Calculations on Zn3P2O8 (#5) (bands: hse06, direction: fastest, kelvin: 600, field: 100, length: 50, deformation: 1.33) with ensemble Monte Carlo (on r2SCAN's valleys corrected by HSE06, with an input set by hand) (remark: with an input chosen by hand) yield a maximum of the electron velocity–field curve at 600 K of 1.44 10⁷ cm/s, an applied field at 600 K needed to bring electrons to 90% of their highest drift velocity of 850 kV/cm, a drift velocity of electrons at 600 K in an electric field of 100 kV/cm of 0.19 10⁷ cm/s, an average carrier energy for electrons at 600 K under a 100 kV/cm applied field of 0.083 eV, an average electron transit velocity for the first 50 nm traveled in a 100 kV/cm field at 600 K of 0.18 10⁷ cm/s and a Monte Carlo electron mobility along the field at 600 K of 19 cm²/(V s).